Crystal & Space group & Method & Remark & Result & measured \\
\hline
Ag4 As2 Hg1 & R$\bar{3}$m & LAK & doubtful: it includes the strain energy of another functional's geometry & enthalpy of formation 0.29 eV atom⁻¹ & - \\
As1 In1 O3 & Pnma & r²SCAN & - & K$_0$ 125 GPa & - \\
Cl4 Ge2 H2 & P2$_1$/c & rVV10 & - & mean atomic volume 22.7 Å³/atom & - \\
gadolinium copper oxide & I4/mmm & GGA-PBEsol & - & lattice parameter a 3.858 Å; lattice constant c 11.78 Å; mass per unit volume 8.370 g/cm^3; average nearest-neighbor distance 2.118 Å; shortest Cu nearest-neighbour distance 1.929 Å; longest Cu–X distance (X = first-shell neighbor) 1.929 Å & a = 3.89, c = 11.85 Å (tetragonal) \\